{"formula": "In2GeSiO7", "sg": "Cm", "xc": "SevenNet-l3i5 (machine-learned potential)", "volume per atom [Å³ per atom]": 12.9}
{"formula": "Mn2TiNaF10", "sg": "Fdd2, orthorhombic", "xc": "PBE+U", "volume per atom [Å³ per atom]": 15.0}
{"formula": "Al8Cu3Rh", "sg": "C2, monoclinic", "xc": "GGA-PBE", "volume per atom [Å³ per atom]": 15.2}
{"formula": "TlScS2", "sg": "P6_3/mmc, hexagonal", "xc": "GGA-PBEsol", "volume per atom [Å³ per atom]": 22.2}
{"formula": "Ga2TeSe", "sg": "R3m, rhombohedral", "xc": "PET-MAD-S 1.6+D3(BJ) (machine-learned potential)", "volume per atom [Å³ per atom]": 27.2}
{"formula": "SbBN2", "sg": "R3m, rhombohedral", "xc": "GGA-PBE", "volume per atom [Å³ per atom]": 11.0}
{"formula": "V2Pb3O7", "sg": "I4/mmm, tetragonal", "xc": "GGA-PBEsol", "volume per atom [Å³ per atom]": 12.5}
{"formula": "TiZrSi2", "sg": "Pmn2_1, orthorhombic", "xc": "GGA-PBE", "volume per atom [Å³ per atom]": 16.4}
{"formula": "ZnAuMn2", "sg": "P4/mmm, tetragonal", "case": "under uniaxial strain of +1.5% in the [110] direction", "xc": "GGA-PBE", "remark": "not the ground state", "volume per atom [Å³ per atom]": 15.5}
{"formula": "PbSrZr2O6", "sg": "P4mm", "xc": "GGA-PBE", "volume per atom [Å³ per atom]": 14.8}
{"formula": "Ag3CuCl4", "sg": "P-43m, cubic", "xc": "optB88-vdW", "volume per atom [Å³ per atom]": 25.5}
{"formula": "Pb4S3Se", "sg": "R-3m", "case": "at 3 GPa", "xc": "GGA-PBE", "volume per atom [Å³ per atom]": 26.4}